Computed values

Task: estimate the r2SCAN meta-GGA result for F at the coincidence interface of Cu(111) with Ta-terminated trigonal Ta2N(0001) (most stable site, one solute atom per 0.72 nm², matched at 13:9 surface cells, rotated by 13.9°, Ta2N strained by -1.2% and -1.2%) (remark: an idealized interface, with no sites tried inside the Ta2N).
Answer: shortest F-Ta distance from the solute 2.02 Å, shortest F-Cu distance from the solute 2.48 Å, net Bader charge of the F solute -0.80 e, μ_Hirshfeld(F solute) 0.00 Bohr magnetons and Voronoi polyhedral volume of the F solute atom 11.3 Å^3